Simulation summary

formula  symmetry  functional  result
PdPt2Al4  C2/m  optB88-vdW  DOS within ~0.2 eV of E_F 0.366 states/eV per atom
TiAuIn2  P4/mmm  r2SCAN  DOS within ~0.2 eV of E_F 0.535 states/eV per atom; mean carrier speed at the Fermi energy 4.506 10⁵ m/s